Calculated properties

r²SCAN run on PtTc3 (P6_3/mmc), slab: large finished: E_ads(N) − E_ads(O) (r2SCAN) = 0.05 eV